Calculated properties

When a pair of neutral Cs and Pt atoms in vacuum (collision: head-on, energy: CM frame, electronic state: lowest found) is calculated with scalar-relativistic ωB97M-V (remark: not checked against measurements), the closest-approach distance at 300 eV is 1.031 Å, the closest-approach distance at 1000 eV is 0.775 Å and the closest-approach distance at 3000 eV is 0.570 Å.
When a pair of neutral Te and Re atoms in vacuum (collision: head-on, energy: CM frame, electronic state: lowest found) is calculated with scalar-relativistic PBE0 (remark: not checked against measurements), the closest-approach distance at 1000 eV is 0.752 Å and the closest-approach distance at 3000 eV is 0.554 Å.
When a pair of neutral Sn and Pt atoms in vacuum (collision: head-on, energy: CM frame, electronic state: lowest found) is calculated with scalar-relativistic LDA (remark: not checked against measurements; lacks spin-orbit coupling, which matters here), the closest-approach distance at 1 eV is 1.822 Å, the closest-approach distance at 3 eV is 1.775 Å, the closest-approach distance at 10 eV is 1.665 Å, the closest-approach distance at 30 eV is 1.496 Å, the closest-approach distance at 100 eV is 1.251 Å and the closest-approach distance at 300 eV is 1.005 Å.
We ran scalar-relativistic PBE0 on a pair of neutral Ne and Tc atoms in vacuum (collision: head-on, energy: CM frame, electronic state: lowest found) (remark: not checked against measurements) and found that its closest-approach distance at 1 eV is 2.071 Å, its closest-approach distance at 3 eV is 1.775 Å, its closest-approach distance at 10 eV is 1.459 Å, its closest-approach distance at 30 eV is 1.199 Å, its closest-approach distance at 100 eV is 0.908 Å and its closest-approach distance at 300 eV is 0.679 Å.
When an isolated neutral Bi–Bi atom pair (collision: head-on, energy: CM frame, electronic state: lowest found) is calculated with scalar-relativistic LDA (remark: not checked against measurements; lacks spin-orbit coupling, which matters here), the closest-approach distance at 1 eV is 2.066 Å, the closest-approach distance at 3 eV is 1.997 Å, the closest-approach distance at 10 eV is 1.843 Å, the closest-approach distance at 30 eV is 1.627 Å and the closest-approach distance at 100 eV is 1.348 Å.
We ran scalar-relativistic LDA on a pair of neutral Ru and Lu atoms in vacuum (collision: head-on, energy: CM frame, electronic state: lowest found) (remark: not checked against measurements) and found that its closest-approach distance at 1 eV is 1.626 Å, its closest-approach distance at 3 eV is 1.583 Å, its closest-approach distance at 10 eV is 1.487 Å, its closest-approach distance at 30 eV is 1.340 Å, its closest-approach distance at 100 eV is 1.131 Å and its closest-approach distance at 300 eV is 0.925 Å.
When a pair of neutral Ar and W atoms in vacuum (collision: head-on, energy: CM frame, electronic state: lowest found) is calculated with scalar-relativistic MP2 (remark: not checked against measurements), the closest-approach distance at 300 eV is 0.835 Å, the closest-approach distance at 1000 eV is 0.598 Å and the closest-approach distance at 3000 eV is 0.4239 Å.
When a pair of neutral Te and Ir atoms in vacuum (collision: head-on, energy: CM frame, electronic state: lowest found) is calculated with scalar-relativistic r2SCAN (remark: not checked against measurements), the closest-approach distance at 300 eV is 1.014 Å, the closest-approach distance at 1000 eV is 0.760 Å and the closest-approach distance at 3000 eV is 0.560 Å.
We ran scalar-relativistic MP2 on a pair of neutral Be and Fe atoms in vacuum (collision: head-on, energy: CM frame, electronic state: lowest found) (remark: not checked against measurements) and found that its closest-approach distance at 10 eV is 1.103 Å, its closest-approach distance at 30 eV is 0.871 Å, its closest-approach distance at 100 eV is 0.653 Å, its closest-approach distance at 300 eV is 0.4607 Å, its closest-approach distance at 1000 eV is 0.2882 Å and its closest-approach distance at 3000 eV is 0.1729 Å.
When an isolated pair of neutral Br and Au atoms (lowest electronic state found, head-on collision, by centre-of-mass energy) is calculated with scalar-relativistic Hartree-Fock (remark: not checked against measurements), the closest-approach distance at 1000 eV is 0.700 Å and the closest-approach distance at 3000 eV is 0.513 Å.
When an isolated pair of neutral Al and La atoms (lowest electronic state found, head-on collision, by centre-of-mass energy) is calculated with scalar-relativistic MP2 (remark: not checked against measurements), the closest-approach distance at 1 eV is 2.075 Å, the closest-approach distance at 3 eV is 1.931 Å, the closest-approach distance at 10 eV is 1.686 Å, the closest-approach distance at 30 eV is 1.421 Å, the closest-approach distance at 100 eV is 1.094 Å and the closest-approach distance at 300 eV is 0.796 Å.
We ran scalar-relativistic LDA on a pair of neutral Li and Ne atoms in vacuum (collision: head-on, energy: CM frame, electronic state: lowest found) (remark: not checked against measurements) and found that its closest-approach distance at 1 eV is 1.408 Å, its closest-approach distance at 3 eV is 1.204 Å, its closest-approach distance at 10 eV is 0.978 Å, its closest-approach distance at 30 eV is 0.769 Å, its closest-approach distance at 100 eV is 0.519 Å and its closest-approach distance at 300 eV is 0.3111 Å.
When a pair of neutral Sb and Cs atoms in vacuum (collision: head-on, energy: CM frame, electronic state: lowest found) is calculated with scalar-relativistic LDA (remark: not checked against measurements), the closest-approach distance at 1 eV is 2.340 Å, the closest-approach distance at 3 eV is 2.171 Å, the closest-approach distance at 10 eV is 1.913 Å, the closest-approach distance at 30 eV is 1.634 Å, the closest-approach distance at 100 eV is 1.302 Å and the closest-approach distance at 300 eV is 1.017 Å.
We ran scalar-relativistic LDA on an isolated pair of neutral H and Fe atoms (lowest electronic state found, head-on collision, by centre-of-mass energy) (remark: not checked against measurements) and found that its closest-approach distance at 1000 eV is 0.1524 Å and its closest-approach distance at 3000 eV is 0.0750 Å.
We ran scalar-relativistic CCSD(T) on an isolated pair of neutral I and Hf atoms (lowest electronic state found, head-on collision, by centre-of-mass energy) (remark: not checked against measurements) and found that its closest-approach distance at 300 eV is 0.999 Å and its closest-approach distance at 1000 eV is 0.744 Å.
When a pair of neutral Ni and Pd atoms in vacuum (collision: head-on, energy: CM frame, electronic state: lowest found) is calculated with scalar-relativistic LDA (remark: not checked against measurements), the closest-approach distance at 1000 eV is 0.606 Å and the closest-approach distance at 3000 eV is 0.4348 Å.
When a pair of neutral Tl and Pb atoms in vacuum (collision: head-on, energy: CM frame, electronic state: lowest found) is calculated with scalar-relativistic CCSD(T) (remark: not checked against measurements; lacks spin-orbit coupling, which matters here), the closest-approach distance at 1 eV is 2.232 Å, the closest-approach distance at 3 eV is 2.095 Å, the closest-approach distance at 10 eV is 1.863 Å, the closest-approach distance at 30 eV is 1.618 Å and the closest-approach distance at 100 eV is 1.339 Å.
When a pair of neutral Mg and Nb atoms in vacuum (collision: head-on, energy: CM frame, electronic state: lowest found) is calculated with scalar-relativistic CCSD(T) (remark: not checked against measurements), the closest-approach distance at 1 eV is 2.146 Å, the closest-approach distance at 3 eV is 1.917 Å, the closest-approach distance at 10 eV is 1.596 Å, the closest-approach distance at 30 eV is 1.300 Å, the closest-approach distance at 100 eV is 0.993 Å and the closest-approach distance at 1000 eV is 0.4997 Å.
We ran scalar-relativistic ωB97M-V on a pair of neutral Ge and Xe atoms in vacuum (collision: head-on, energy: CM frame, electronic state: lowest found) (remark: not checked against measurements) and found that its closest-approach distance at 1000 eV is 0.665 Å and its closest-approach distance at 3000 eV is 0.4695 Å.
When an isolated pair of neutral Cl and Xe atoms (lowest electronic state found, head-on collision, by centre-of-mass energy) is calculated with scalar-relativistic ωB97M-V (remark: not checked against measurements), the closest-approach distance at 1000 eV is 0.594 Å and the closest-approach distance at 3000 eV is 0.3996 Å.
When an isolated pair of neutral Ge and Ba atoms (lowest electronic state found, head-on collision, by centre-of-mass energy) is calculated with scalar-relativistic PBE0 (remark: not checked against measurements), the closest-approach distance at 1 eV is 2.125 Å, the closest-approach distance at 3 eV is 1.982 Å, the closest-approach distance at 10 eV is 1.748 Å, the closest-approach distance at 30 eV is 1.488 Å, the closest-approach distance at 100 eV is 1.179 Å and the closest-approach distance at 300 eV is 0.912 Å.
We ran scalar-relativistic LDA on an isolated neutral Ne–Ne atom pair (collision: head-on, energy: CM frame, electronic state: lowest found) (remark: the same calculation in r2SCAN missed its lab check on noble gases' repulsion below 80 eV) and found that its closest-approach distance at 1000 eV is 0.3072 Å and its closest-approach distance at 3000 eV is 0.176 Å.
When a pair of neutral Mg and S atoms in vacuum (collision: head-on, energy: CM frame, electronic state: lowest found) is calculated with scalar-relativistic ωB97M-V (remark: not checked against measurements), the closest-approach distance at 1000 eV is 0.3882 Å and the closest-approach distance at 3000 eV is 0.2365 Å.
We ran scalar-relativistic PBE0 on a pair of neutral Be and Ne atoms in vacuum (collision: head-on, energy: CM frame, electronic state: lowest found) (remark: not checked against measurements) and found that its closest-approach distance at 1000 eV is 0.1995 Å and its closest-approach distance at 3000 eV is 0.1052 Å.